First-principles data

Calculations on Au on Ge's site in Ge4Se3S (space group P-1) (an ordered alloy, on the 2i site with 1 S + 2 Se neighbours at a mean 2.53 Å) with r²SCAN+rVV10 yield a number of unpaired electrons in the 0 charge state of 1, a number of unpaired electrons in the -1 charge state of 0.0, a number of unpaired electrons in the -3 charge state of 0.0 and a m_loc(Au), q = 0, PAW-sphere projection of 0.12 μ_B.